DFT results

Task: estimate the r²SCAN+D3 result for Na7Bi3O10 (C2/m).
Answer: crystal density 5.94 g/cc and energy above the convex hull of competing phases 34 meV per atom